First-principles data

Crystal & Space group & Method & Reflectivity at 450 nm [%] & Reflectivity at 550 nm [%] & Reflectivity at 633 nm [%] & Reflectivity at 650 nm [%] \\
\hline
Ni2SbSe2 & P63/mmc & r²SCAN+rVV10 & 54 & 48 & 51 & 50 \\
HfScY2As4 & #10 & r2SCAN & 41 & 39 & 35 & 35 \\